Computed values

compound & symmetry & method & result \\
\hline
monoclinic KLa$_{2}$NbO$_{6}$ & #12 & DFT-r2SCAN & Nb–O nearest-neighbor distance 1.83 Å; La–O nearest-neighbor distance 2.36 Å; K–O nearest-neighbor distance 2.62 Å \\
tetragonal praseodymium oxyiodide & #129 & r2SCAN+rVV10 & Pr–O nearest-neighbor distance 2.37 Å; Pr–I nearest-neighbor distance 3.46 Å \\
trigonal La$_{2}$YO$_{3}$ & #164 & DFT-r2SCAN & Y–O nearest-neighbor distance 2.34 Å; La–O nearest-neighbor distance 2.54 Å \\
monoclinic SrV$_{4}$O$_{10}$ & #8 & r2SCAN+U & V–O nearest-neighbor distance 1.61 Å; Sr–O nearest-neighbor distance 2.50 Å \\
rhombohedral NaSr$_{3}$SbO$_{6}$ & #167 & DFT-r2SCAN & Sb–O nearest-neighbor distance 2.01 Å; Na–O nearest-neighbor distance 2.39 Å; Sr–O nearest-neighbor distance 2.52 Å \\
mullite-type Bi$_{2}$Fe$_{4}$O$_{9}$ & - & r2SCAN+U & Fe–O nearest-neighbor distance 1.82 Å; Bi–O nearest-neighbor distance 2.13 Å \\
hexagonal EuCuSb & #194 & DFT-r2SCAN & Cu–Sb nearest-neighbor distance 2.58 Å; Eu–Cu nearest-neighbor distance 3.35 Å \\
cubic Cr$_{3}$IrN & #221 & DFT-r2SCAN & Cr–N nearest-neighbor distance 1.94 Å; Cr–Ir nearest-neighbor distance 2.74 Å \\
monoclinic ZnZrNb$_{2}$O$_{8}$ & #3 & DFT-r2SCAN & Nb–O nearest-neighbor distance 1.87 Å; Zn–O nearest-neighbor distance 2.03 Å; Zr–O nearest-neighbor distance 2.05 Å \\
MgRh6P4 & P-6m2 & DFT-r2SCAN & Rh–P nearest-neighbor distance 2.31 Å; Mg–P nearest-neighbor distance 2.88 Å \\
triclinic RbZnBP$_{2}$O$_{8}$ & #2 & DFT-r2SCAN & B–O nearest-neighbor distance 1.46 Å; P–O nearest-neighbor distance 1.51 Å; Zn–O nearest-neighbor distance 1.92 Å; Rb–O nearest-neighbor distance 2.94 Å \\
monoclinic Sn$_{3}$Se$_{4}$ & #12 & r2SCAN+rVV10 & Sn–Se nearest-neighbor distance 2.76 Å \\
triclinic MnTa$_{2}$F$_{12}$ & #2 & r2SCAN+U+rVV10 & Ta–F nearest-neighbor distance 1.85 Å; Mn–F nearest-neighbor distance 2.10 Å \\
orthorhombic La$_{4}$SiO$_{8}$ & #62 & DFT-r2SCAN & Si–O nearest-neighbor distance 1.64 Å; La–O nearest-neighbor distance 2.27 Å \\
orthorhombic lithium hydrogen selenite & #19 & DFT-r2SCAN & H–O nearest-neighbor distance 1.01 Å; Se–O nearest-neighbor distance 1.66 Å; Li–O nearest-neighbor distance 1.91 Å \\
tetragonal Ag$_{3}$AsSe$_{4}$ & #121 & r2SCAN+rVV10 & As–Se nearest-neighbor distance 2.37 Å; Ag–Se nearest-neighbor distance 2.60 Å \\